Simulation summary

1. rock-salt yttrium monosulfide (Fm-3m): GGA-PBEsol intrinsic coherence length ξ_0 305 nm, λ_ep⟨(ħω)²⟩ 230 meV², Fermi-surface variation of the superconducting energy gap Δ 60 %, clean-limit London penetration depth 36 nm, electron-phonon-coupling-weighted log-average phonon energy 15.9 meV
2. PtTi3N2 (P63/mmc): GGA-PBEsol intrinsic coherence length ξ_0 547 nm, λ_ep⟨(ħω)²⟩ 725 meV², clean-limit London penetration depth 59 nm, electron-phonon-coupling-weighted log-average phonon energy 27.4 meV